Calculated properties

Q: What does r2SCAN meta-GGA give for Pd$_3$CuZn in Cmcm, No. 63?
A: The nearest-neighbour bond length d(Pd–Cu) is 2.57 Å and the nearest-neighbour bond length d(Pd–Zn) is 2.57 Å.

Task: estimate the r2SCAN+U result for Ti$_3$O$_5$ in Cmc2$_1$, No. 36.
Answer: nearest-neighbour bond length d(Ti–O) 1.83 Å

Task: estimate the r2SCAN meta-GGA result for FeGeSe in P2$_1$/c, No. 14.
Answer: nearest-neighbour bond length d(Fe–Ge) 2.34 Å and nearest-neighbour bond length d(Fe–Se) 2.34 Å

Task: estimate the r2SCAN meta-GGA result for TiRuPt in Amm2.
Answer: nearest-neighbour bond length d(Ti–Ru) 2.61 Å, nearest-neighbour bond length d(Ru–Pt) 2.70 Å and nearest-neighbour bond length d(Ti–Pt) 2.70 Å